Calculated properties

According to PBEsol, trigonal La2SSeH2 in P-3m1 (same cell size and shape as Y2SSeH2) (remark: without LO-TO splitting) has a highest-frequency Γ mode without LO–TO splitting of 1372 cm⁻¹.